Simulation summary

formula; symmetry; case; theory; remark; result
IrSi; Pnma; dissolved V, rich limits set by the pure elements or spontaneous vacancies, ignoring other compounds; RPBE on r²SCAN geometries; "the same calculation in r2SCAN missed its lab check; this route is in doubt"; "Ir-rich equilibrium activation enthalpy of diffusion via V_Ir, with its most stable site as the zero of energy 5.15 eV; Q (V_Ir mechanism, equilibrium, Si-rich, from the most stable site) 3.07 eV"
IrO2; P42/mnm; dissolved Na, rich limits set by the pure elements or spontaneous vacancies, ignoring other compounds; DFT-r2SCAN; "this method missed its lab check; this route is in doubt"; "Ir-rich equilibrium activation enthalpy of diffusion via V_Ir, with its most stable site as the zero of energy 7.85 eV; Q (V_Ir mechanism, equilibrium, O-rich, from the most stable site) 4.99 eV"